Rb3GdSc2O6 (C2/m), (131) surface by r²SCAN → E$_{surf}$ 0.48 J/m^2
Hf$_{2}$TiO$_{6}$ (C2/c, No. 15) by r²SCAN+U → calculated smallest direct band-gap energy E$_{g}$,dir 3.69 eV